{"compound": "methylated a-SiO2 slab modeling SiOCH, bearing 2.8 Si-CH3 groups and 1.4 OH groups per nm²", "system": "pyridine adsorbed, 1.45 nm² supercell", "method": "HSE06-D3(BJ)//r2SCAN+rVV10", "remark": "not checked against measurements; one patch of a glass that a learned potential made; the slab may have a lower form", "adsorption energy of the intact molecule, negative when bound [eV]": -0.92}
{"compound": "IrTaSi", "space_group": "Pnma, no. 62", "system": "r2SCAN-relaxed structure, b < a < c", "method": "DFT (PBEsol)", "Sharvin conductance per unit area through the (111) plane [×10¹⁵ S/m²]": 0.182}
{"compound": "ZrO2", "space_group": "Pca21, no. 29", "system": "silver at the zirconium position (Ag_{Zr})", "method": "DD-RSH-CAM", "shortest Ag–O separation, defect charge +1 [Å]": 1.98, "distance of the Ag atom from the lattice site, charge +1 [Å]": 0.24, "shortest Ag–O separation, defect charge 0 [Å]": 1.98, "distance of the Ag atom from the lattice site, charge 0 [Å]": 0.24, "shortest Ag–O separation, defect charge -1 [Å]": 2.12, "distance of the Ag atom from the lattice site, charge -1 [Å]": 0.23}
{"compound": "(OH + H)/Si(100)-(2×1) with one pair on every dimer and all pairs oriented alike along the row", "system": "band of the antisymmetric deformation of CH3 bonded to N (the higher in wavenumber of 2 such; 3 modes per cell) at the reacting site after the step O-H* + Hf(NEtMe)4 → O-Hf(NEtMe)3* + HNEtMe, cell area 1.2 nm²", "method": "r2SCAN+rVV10", "remark": "the product may have lower forms", "harmonic wave number of the lowest-energy mode in the band [1/cm]": 1498, "position of the band's highest-lying mode in the harmonic approximation [1/cm]": 1504}